Simulation summary

Mn2MoN (R3m) was studied in DFT-PBEsol, where its total magnetic moment per atom equals 0.33 Bohr magnetons per atom.
Within rVV10, Mn2GeCl6 (C2/m) is found to have a total magnetic moment per atom of 1.11 Bohr magnetons per atom.
IrRh2Fe3Cu2 (Fmmm) was studied in DFT-r2SCAN, where its total magnetic moment per atom equals 1.46 Bohr magnetons per atom.
Within DFT-r2SCAN, Nb2TiVO8 (Cmmm) is found to have a total magnetic moment per atom of 0.24 Bohr magnetons per atom.
Within DFT-HSE06, VPtSe2Te2 (P-3m1) (on the lattice of TaPtSe2Te2) is found to have a total magnetic moment per atom of 0.26 Bohr magnetons per atom.
Within DFT-PBEsol, Co4Rh (I4/m) (at 8 GPa) is found to have a total magnetic moment per atom of 1.42 Bohr magnetons per atom.
RbTiSe2 (C2/c) was studied in Hartree-Fock, where its total magnetic moment per atom equals 0.25 Bohr magnetons per atom.
Within BEEF-vdW, PtCo5Al6 (Cmmm) is found to have a total magnetic moment per atom of 0.15 Bohr magnetons per atom.
Within DFT-HSE06, Fe5Pt4Ni (P4/mmm) (+1.5% uniaxial strain along [001]) (remark: doubtful: the cell isn't fully relaxed) is found to have a total magnetic moment per atom of 1.91 Bohr magnetons per atom.
Within DFT-r2SCAN, Ni2ZrSnO6 (R3) (spins alternating (0001) planes) is found to have a total magnetic moment per atom of 0.00 Bohr magnetons per atom.
LiMgCoPb (F-43m) was studied in AM05 (remark: doubtful), where its total magnetic moment per atom equals 0.05 Bohr magnetons per atom.
NpAlGa (P6/mmm) (+3.6% biaxial strain in the (0001) plane) was studied in DFT-HSE06, where its total magnetic moment per atom equals 1.39 Bohr magnetons per atom.